Simulation summary

## Ta2AgCo3Ni2 (space group Cmmm)
DFT-HSE06 results
volume: 12.6 Å³/atom

## Ti2Ag5 (space group I4/mmm)
DFT-r2SCAN results
volume: 17.2 Å³/atom

## Hg2Zn2S3Te (space group R3m)
DFT-r2SCAN results
volume: 24.7 Å³/atom

## MnCu4Hg5 (space group P4/mmm), +2.4% biaxial strain in the (001) plane
DFT-PBEsol results
volume: 16.2 Å³/atom